crystal	theory	remark	result
WS2 with 30% WSe2, doped with 10^20.55 cm⁻³ Nb, grown at 1100 °C with anion share 0.8 and 10^0 bar of hydrogen	r2SCAN	hydrogen from H2 or its compound with the anion, whichever gives it the lower chemical potential	log₁₀ of the free-hole density n_h in cm⁻³ 20.55; acceptor ionization energy E_A 0.101 eV; log₁₀ of the solubility C_sol in cm⁻³ 20.93; supersaturation expressed as a chemical potential difference -0.277 eV
Si: silicon with 2 Sn added and 3 Si removed, structure 3bc664	PBEsol	-	energy relative to the starting structure -0.53 eV
Ru(0001) surface at a temperature of 25 °C and a pressure of 100 Pa	PBE	-	energy change of the most favourable swap with the second atomic layer 0.00 eV; energy barrier for O + H 1.60 eV; OH + H reaction barrier 1.12 eV; log₁₀ of the cleaning time t_clean in s 13.4
Al2O3: α-Al2O3 with 1 Ga and 1 O added, and 1 Al removed, structure 140101	r2SCAN	-	energy relative to the starting structure -0.23 eV